DFT-r2SCAN gives interfacial Nb in the Rh(111)/Al2O3(0001) coincidence interface (alpha polymorph of Al2O3, Al-terminated) (lowest-energy site, one solute atom per 0.75 nm², 3:1 surface unit cell match, twist angle 30°, Al2O3 strain -2.2% and -2.2%) (remark: an idealized interface, with no sites tried inside the Al2O3; a lower structure may exist; the host has moments that may be an artifact) a d_min(Nb-Rh) at the Nb solute of 2.64 Å and a Voronoi atomic volume of segregated Nb of 13.6 Å3.